Calculated properties

Formula	Symmetry	System	Theory	Lowest q = 0 optical phonon frequency ν_opt (minus sign if imaginary) [cm^-1]
Ru5Ge	P2/m	uniaxially strained by -1% along [010]	r2SCAN meta-GGA	55.57
CrB-type ZrAl	Cmcm	-	r2SCAN meta-GGA	131.6